Calculated properties

* B2 MgSc(110) surface, 10.1 Å thick film: PBEsol density of states within about 0.2 eV of the Fermi level 1.470 states/eV per atom
* anatase titanium(IV) oxide(110) surface (space group I41/amd, no. 141), 4.0 Å thick film: PBEsol ionization energy 6.0 eV; vs measured: TiO2 (anatase, I41/amd): ionisation energy 7.3 eV (valence band maximum relative to vacuum)
* TaNb (space group Pm-3m): PBE density of states within about 0.4 eV of the Fermi level 1.373 states/eV per atom, energy of mixing from Ta and Nb in the Im-3m structure -2.279 meV/atom
* CuSn3O4 (space group Pmm2): r²SCAN+rVV10 density of states within about 0.2 eV of the Fermi level 0.209 states/eV per atom
* Ga2TeSe (space group P-6m2, no. 187), neutral gallium vacancy (next to 1 Ga and 3 Te), supercell size: 32 atoms, reference: pure elements: vdW-DF-C09 (remark: doubtful: it includes the strain energy of another functional's geometry) formation energy 1.6 eV
* MoSSe, arsenic-on-sulfur substitution in a sheet, 8.33% As doping: PBEsol height between the outermost atoms 3.478 Å, mean distance from the doped site to its 3 nearest neighbours 2.567 Å, change in area per atom 0.067 %
* Ba2CaMoO6 (space group Fm-3m, no. 225): r2SCAN (remark: doubtful) electron effective mass 0.90 electron masses
* rock-salt SnTe (space group Fm-3m), (110) surface, 13.6 Å film: HSE06@PBE computed band gap 0.8 eV; vs measured: bulk SnTe (Fm-3m): band gap 0.3 eV (0 K)